Simulation summary

Crystal; Symmetry; Theory; Remark; Phonon-limited resistivity at 673 K (along a) [μΩ cm]; Phonon-limited resistivity at 673 K (along c) [μΩ cm]; Phonon-limited resistivity at 673 K (averaged over directions) [μΩ cm]
hcp Ru; P63/mmc; r²SCAN + SOC + Boltzmann transport; -; 17.6; 13.4; 15.9
lithium-intercalated graphite (LiC6); -; RPBE + Boltzmann transport; the same calculation in r2SCAN missed its lab check; 15.8; 149; 22.4